First-principles data

Formula  Space group  Functional  Bulk modulus [GPa]
MgMo5S8 (magnesium molybdenum sulfide)  F-43m, cubic  DFT (PBEsol)  136
NbW4Si3C8  P3m1, trigonal  PET-MAD-S 1.6 (machine-learned potential)  224